Q: What does r²SCAN+rVV10, for the best-conducting or the mean polarisation give for AgHg2SbF6 [P-31m]?
A: The photon energy at which transitions between bands give an ε2 of 1 for the best-conducting or the mean polarisation is 1.05 eV and the energy of the lowest plasmon for the best-conducting or the mean polarisation is 3.54 eV.